First-principles data

The etch step (*O)3SiF + H2O(g) + H2O(g) → (*O)2SiF(OH) + *OH + H2O(g) (H2O breaking the Si-O back bond, with a second H2O as the proton's relay) on α-cristobalite SiO2(101) with 4.9 single silanols per nm² (1.63 nm² cell) was studied in r2SCAN+rVV10 (remark: not checked against measurements; a better way to the gas may need less), where its desorption energy of the gaseous product equals 0.47 eV.